Calculated properties

Sb_Ta in a-TaN, arithmetic mean over sites; DFT (r2SCAN) (remark: not checked against measurements; a learned potential made the glass; some hops don't start from their lowest state; only 2 sites gave a value; sites were chosen for an easy hop of the host's atom); barrier to hop into a neighbouring Ta vacancy: 0.33 eV
substitutional V on the Ta site in amorphous Ta<sub>4</sub>N<sub>5</sub>, arithmetic mean over sites; RPBE on r2SCAN geometries (remark: not checked against measurements; a learned potential made the glass; sites were chosen for an easy hop of the host's atom); barrier to hop into a neighbouring Ta vacancy: 0.61 eV
Ir_Ta in a-Ta<sub>50</sub>N<sub>32</sub>O<sub>18</sub>, arithmetic mean over sites; DFT (r2SCAN) (remark: not checked against measurements; a learned potential made the glass; some hops end in hardly any well; other atoms move most in some hops; sites were chosen for an easy hop of the host's atom); barrier to hop into a neighbouring Ta vacancy: 2.85 eV
Pt_Ta in a-Ta<sub>50</sub>Si<sub>20</sub>N<sub>30</sub>, arithmetic mean over sites; RPBE on r2SCAN geometries (remark: not checked against measurements; a learned potential made the glass; sites were chosen for an easy hop of the host's atom); barrier to hop into a neighbouring Ta vacancy: 0.67 eV